Calculated properties

We ran PBEsol on HSE06 geometries on a nearest-neighbor Li(Al)–H(i) pair in AlN (charge 0, spin 1/2, about Cs symmetry, nucleus: N with 3 Al at 1.82 to 1.85 Å and 1 Li at 1.89 Å, 3.41 Å from the atom with the most spin, mean of 2 alike) and found that its isotropic ¹⁴N hfcc is 1.81 MHz, its axial part b of the ¹⁴N hyperfine interaction (A∥ = a_iso + 2b) is 3.52 MHz, its ¹⁴N nuclear quadrupole coupling constant is -0.53 MHz and its site spin magnetisation (Voronoi-cell integration) is 0.072 electrons.